{"formula": "TlSbF6", "sg": "R-3", "xc": "DD-RSH-CAM with spin-orbit coupling", "calculated excess of the least direct gap over the band gap by DD-RSH-CAM [eV]": 0.25}
{"formula": "ThNiSn", "sg": "F-43m", "case": "(100) surface, another cut, no spin", "xc": "r²SCAN+rVV10", "remark": "may be polar", "surface energy [J/m2]": 1.53}
{"formula": "Ca2SmIr2 intermetallic", "sg": "No. 12", "xc": "r2SCAN meta-GGA", "remark": "4f moments left out", "magnetic moment [μB/atom]": 0.00}
{"formula": "Cs3LuAs2 (cesium lutetium arsenide)", "sg": "No. 72", "xc": "r2SCAN meta-GGA", "density [g/cm³]": 4.71, "energy above competing phases [meV/atom]": -20, "cohesive energy [eV/atom]": 2.88}
{"formula": "GaP containing 10^17.24 Zn atoms/cm³, grown at 650 °C and anion richness 0.5 (0 = anion-poor, 1 = anion-rich)", "xc": "Our DFT code (r²SCAN)", "remark": "an upper limit", "log10 of the compensating charge per cm³": 12}
{"formula": "Ba2MnIrSi2 (barium manganese iridium silicide)", "sg": "No. 115", "xc": "r2SCAN meta-GGA", "formation energy [eV/atom]": -0.60}
{"formula": "K3GaV2O8 (potassium gallium vanadium oxide)", "sg": "No. 164", "xc": "r2SCAN meta-GGA", "formation energy [eV/atom]": -2.42}
{"formula": "PbSnTe2 (lead tin telluride)", "sg": "No. 123", "xc": "r²SCAN+rVV10", "magnetic moment [μB/atom]": 0.00}
{"formula": "Ba4Cu2S3 (barium copper sulfide)", "sg": "No. 164", "xc": "DFT (PBE)", "formation energy [eV/atom]": -1.40}
{"formula": "Sn impurity in Al24Ga20B4N48 strained by −1%", "xc": "VASP (PBEsol, Makov-Payne)", "(+/−) depth [eV]": 0.0401, "optical ionisation energy [eV]": 0.735}
{"formula": "B20 rhodium germanide", "sg": "No. 198", "xc": "r2SCAN meta-GGA", "density [g/cm³]": 9.85, "energy above competing phases [meV/atom]": 68, "cohesive energy [eV/atom]": 5.14, "states at Fermi level [per eV per atom]": 0.15, "measured": "RhGe (Pnma): density = 9.8 g/cm³"}
{"formula": "H–Ge1Si1–Cl film strained by +1% at an areal hole concentration of 1.65×10¹³ cm⁻²", "xc": "VASP (PBE, rigid bands)", "Stark shift of the gap [meV]": 11}